{"compound": "FeAlGe", "space_group": "P4/nmm", "system": "+4.5% shear strain between [110] and [001]", "method": "GGA-PBEsol", "wavenumber of the lowest-lying optical phonon at the Brillouin zone centre (negative if imaginary) [cm⁻¹]": 151.7}
{"compound": "ThSi2-type yttrium disilicide", "method": "PET-OMat-S (machine-learned potential)", "wavenumber of the lowest-lying optical phonon at the Brillouin zone centre (negative if imaginary) [cm⁻¹]": 95.56}
{"compound": "BeHgZn3S5", "space_group": "#160", "method": "HSE", "wavenumber of the lowest-lying optical phonon at the Brillouin zone centre (negative if imaginary) [cm⁻¹]": 30.04}
{"compound": "MgY4Se7", "space_group": "#8", "system": "+2% uniaxial strain along [010]", "method": "GGA-PBEsol", "wavenumber of the lowest-lying optical phonon at the Brillouin zone centre (negative if imaginary) [cm⁻¹]": 43.04}